Calculations on a (311) slab of Fe2Co5Ni5 (space group C2/m) (slab: large) with RPBE yield a H adsorption energy (RPBE) of -0.42 eV, an O adsorption energy (RPBE) of -0.10 eV and a ΔE_H* − ΔE_O* (RPBE) of -0.31 eV.
Calculations on a (100) slab of Zr5Si2Te2 (space group Cmce) with RPBE yield a H adsorption energy (RPBE) of -0.36 eV.
Calculations on Co2PdS4 (space group Fd-3m) with RPBE (remark: −0.28 eV on another face) yield a H adsorption energy (RPBE) of 0.04 eV.
Calculations on a (001) slab of Ce2Ni5Cu5 (space group Pmmm) with RPBE yield a H adsorption energy (RPBE) of -0.58 eV, a S adsorption energy (RPBE) of -2.68 eV and a ΔE_H* − ΔE_S* (RPBE) of 2.09 eV.
Calculations on a (111) slab of Y3In5 (space group Cmcm) with RPBE yield a H adsorption energy (RPBE) of -0.45 eV.
Calculations on a (102) slab of PrCuSb2 (space group P4/nmm) with RPBE yield a H adsorption energy (RPBE) of -0.02 eV.
With RPBE, we obtain for a (100) slab of LaPdBi (space group F-43m) a H adsorption energy (RPBE) of 0.48 eV.
Calculations on LuPd2Ge (space group Pnma) with RPBE (remark: −0.37 eV and −0.50 eV on other faces) yield a H adsorption energy (RPBE) of -0.27 eV.
With RPBE, we obtain for the (111) surface of Co20Al3B6 (space group Fm-3m) a H adsorption energy (RPBE) of -0.40 eV, a S adsorption energy (RPBE) of -1.902 eV and a ΔE_H* − ΔE_S* (RPBE) of 1.50 eV.
Calculations on the (01-12) surface of Sc3SbTe2 (space group R-3m) with RPBE yield a H adsorption energy (RPBE) of -0.55 eV.
With RPBE, we obtain for Pd6Au3Ga (space group P2_1/m) a H adsorption energy (RPBE) of -0.44 eV.
Calculations on a (10-14) slab of YNi6Ge4 (space group R-3m) (slab: large) with RPBE yield a H adsorption energy (RPBE) of -0.18 eV, an O adsorption energy (RPBE) of -0.34 eV and a ΔE_H* − ΔE_O* (RPBE) of 0.15 eV.
With RPBE, we obtain for a (01-15) slab of epsilon-Hf3N2 a H adsorption energy (RPBE) of -1.22 eV.
Calculations on a (0001) slab of Ca6Co6IBr2 (space group P-6m2) with RPBE yield a H adsorption energy (RPBE) of -0.26 eV, a S adsorption energy (RPBE) of -0.987 eV and a ΔE_H* − ΔE_S* (RPBE) of 0.73 eV.
Calculations on a (001) slab of BaCa2Al2Si2 (space group Immm) with RPBE yield a H adsorption energy (RPBE) of 0.10 eV.
Calculations on a (10-1) slab of Ce2Zn (space group C2/c) with RPBE yield a H adsorption energy (RPBE) of -0.34 eV.
Calculations on a (121) slab of NiPt4 (space group I4/m) with RPBE yield a H adsorption energy (RPBE) of -0.38 eV, a S adsorption energy (RPBE) of -1.493 eV and a ΔE_H* − ΔE_S* (RPBE) of 1.11 eV.
Calculations on a (103) slab of PrCu2Ge2 (space group I4/mmm) with RPBE yield a H adsorption energy (RPBE) of 0.20 eV, a S adsorption energy (RPBE) of -1.19 eV and a ΔE_H* − ΔE_S* (RPBE) of 1.39 eV.
With RPBE, we obtain for the (100) surface of Ba6Mg23 (space group Fm-3m) a H adsorption energy (RPBE) of -0.35 eV.
With RPBE, we obtain for the (10-10) surface of GaHf3N2 (space group P63/mmc) a H adsorption energy (RPBE) of -0.561 eV.
Calculations on the (110) surface of Fe4Al3 (space group I4/mmm) (slab: large) with RPBE yield a H adsorption energy (RPBE) of -0.39 eV, a CH3 adsorption energy (RPBE) of 0.85 eV and a RPBE adsorption energy of H relative to that of CH3 of -1.24 eV.
Calculations on the (11-2) surface of Cr3Ir7 (space group C2/m) (slab: large) with RPBE yield a H adsorption energy (RPBE) of -0.582 eV.
Calculations on the (110) surface of NiIrO4 (space group P2/c) (slab: large) with RPBE yield a H adsorption energy (RPBE) of -1.33 eV, a S adsorption energy (RPBE) of -0.772 eV and a ΔE_H* − ΔE_S* (RPBE) of -0.56 eV.
With RPBE, we obtain for a (100) slab of delta-HfN a H adsorption energy (RPBE) of -0.41 eV.